Calculated properties

transition-state theory on ωB97M-V//r2SCAN+rVV10 gives the reaction O-H* + Hf(NMe2)4 → O-Hf(NMe2)3* + HNMe2 (Hf(NMe2)4 = tetrakis(dimethylamido)hafnium) at a full inhibitor layer of acetic acid (bound by AcOH + OH* → C2H3O2* + H2O; 0.7 per nm²) on SiOCH model surface of methylated a-SiO2 (2.8 Si-CH3/nm², 1.4 OH/nm²) (lateral cell area 1.45 nm², under 10 Pa of gas) (remark: not checked against measurements; one patch of a glass that a learned potential made; the slab may have a lower form; with estimated vibrations) an Ea,des of the gaseous product at 250 °C (Arrhenius) of 0.70 eV and a decadic logarithm of the rate constant for release of the gaseous product from the surface in s⁻¹ at 250 °C of 10.9.